compound & symmetry & case & theory & result \\
\hline
Ga$_2$Zr$_3$Nb & Fmm2, #42 & - & PBEsol+DMFT & largest screened d-shell local moment in the paramagnetic phase 0.114 μ_B; maximum equal-time d-shell moment 1.779 μ_B; ratio of the quasiparticle effective mass to the band mass 1.031 \\
TiSi$_3$O$_8$ & P-4, #81 & on the lattice of GeSi3O8 & PBEsol+DMFT & largest screened d-shell local moment in the paramagnetic phase 0.000 μ_B; maximum equal-time d-shell moment 1.203 μ_B \\
ordered Hf$_{0.5}$Zr$_{0.25}$Ti$_{0.25}$N & P3m1, #156 & - & PBEsol+DMFT & largest screened d-shell local moment in the paramagnetic phase 0.053 μ_B; maximum equal-time d-shell moment 1.397 μ_B; ratio of the quasiparticle effective mass to the band mass 1.052 \\
Mn$_3$HfP$_2$ & I4mm, #107 & on the lattice of HfTi3P2 & PBEsol+DMFT & largest screened d-shell local moment in the paramagnetic phase 3.446 μ_B; maximum equal-time d-shell moment 3.619 μ_B \\
ZnVCaF$_6$ & P312, #149 & on the lattice of SrVZnF6 & PBEsol+DMFT & largest screened d-shell local moment in the paramagnetic phase 2.990 μ_B; maximum equal-time d-shell moment 3.017 μ_B \\
NiRu$_2$ & C2/c, #15 & - & PBEsol+DMFT & largest screened d-shell local moment in the paramagnetic phase 0.124 μ_B; maximum equal-time d-shell moment 1.575 μ_B; ratio of the quasiparticle effective mass to the band mass 1.365 \\
ZnCoRe$_2$ & P4mm, #99 & - & PBEsol+DMFT & largest screened d-shell local moment in the paramagnetic phase 0.630 μ_B; maximum equal-time d-shell moment 1.522 μ_B; ratio of the quasiparticle effective mass to the band mass 1.839 \\
AgMo$_3$ & Pm-3n, #223 & - & PBEsol+DMFT & largest screened d-shell local moment in the paramagnetic phase 0.098 μ_B; maximum equal-time d-shell moment 1.781 μ_B; ratio of the quasiparticle effective mass to the band mass 1.121 \\
L12 Zn$_3$Nb & Pm-3m, #221 & - & PBEsol+DMFT & largest screened d-shell local moment in the paramagnetic phase 0.143 μ_B; maximum equal-time d-shell moment 1.778 μ_B; ratio of the quasiparticle effective mass to the band mass 1.138 \\
ordered W$_{0.5}$Mo$_{0.5}$Pd$_2$ & P4/mmm, #123 & - & PBEsol+DMFT & largest screened d-shell local moment in the paramagnetic phase 0.155 μ_B; maximum equal-time d-shell moment 1.799 μ_B; ratio of the quasiparticle effective mass to the band mass 1.078 \\
Mn$_3$HgSeTe$_3$ & P3m1, #156 & on the lattice of HgZn3SeTe3 & PBEsol+DMFT & largest screened d-shell local moment in the paramagnetic phase 4.803 μ_B; maximum equal-time d-shell moment 4.824 μ_B \\
PdPt & P-6m2, #187 & - & PBEsol+DMFT & largest screened d-shell local moment in the paramagnetic phase 0.115 μ_B; maximum equal-time d-shell moment 0.751 μ_B; ratio of the quasiparticle effective mass to the band mass 1.110 \\
niobium diarsenide (NbAs$_2$) & C2/m, #12 & +0.5% biaxial strain in the (001) plane & PBEsol+DMFT & largest screened d-shell local moment in the paramagnetic phase 0.026 μ_B; maximum equal-time d-shell moment 1.711 μ_B; ratio of the quasiparticle effective mass to the band mass 1.059 \\
MoKCs$_2$Br$_6$ & Fm-3m, #225 & on the lattice of Cs2KMoCl6 & PBEsol+DMFT & largest screened d-shell local moment in the paramagnetic phase 2.798 μ_B; maximum equal-time d-shell moment 3.010 μ_B \\
InMnAgS$_3$ & P1, #1 & - & PBEsol+DMFT & largest screened d-shell local moment in the paramagnetic phase 4.710 μ_B; maximum equal-time d-shell moment 4.742 μ_B \\
RuW & Pm-3m, #221 & on the lattice of TiRu & PBEsol+DMFT & largest screened d-shell local moment in the paramagnetic phase 0.331 μ_B; maximum equal-time d-shell moment 1.548 μ_B; ratio of the quasiparticle effective mass to the band mass 1.251 \\